compound  space group  functional  result
Ga4P3As  Amm2  HSE06  computed lowest direct band-gap energy E_dir 2.112 eV
Ni3AgInBi  P3m1  PBEsol  volume per atom 15.3 Å^3/atom